Simulation summary

Al4NbC4 (R3m), without spin polarization
functional: r2SCAN meta-GGA
bulk modulus: 198 GPa

ZrOs2Si (Fm-3m), without spin polarization
functional: r2SCAN meta-GGA
bulk modulus: 262 GPa

SnIrHfLi (F-43m)
functional: r2SCAN meta-GGA
bulk modulus: 156 GPa

Cr2WSi6 (Fmmm)
functional: r2SCAN meta-GGA
bulk modulus: 217 GPa

Na2B3F11 (P1)
functional: r2SCAN meta-GGA
bulk modulus: 18 GPa

LuLiS2 (R-3m)
functional: DFT (PBE)
bulk modulus: 51 GPa

Al3IrEu (I4mm)
functional: r2SCAN meta-GGA
bulk modulus: 87 GPa

Zn4MgBaP4 (P-3m1)
functional: r2SCAN meta-GGA
bulk modulus: 72 GPa

Zn3PdIrNa (P-6m2)
functional: r2SCAN meta-GGA
bulk modulus: 93 GPa

LiAlO2 (Fd-3m)
functional: r2SCAN meta-GGA
bulk modulus: 170 GPa

AlMn4V2As (P4/mmm)
functional: r2SCAN meta-GGA
bulk modulus: 94 GPa

LiCuBe4 (P63mc)
functional: r2SCAN meta-GGA
bulk modulus: 103 GPa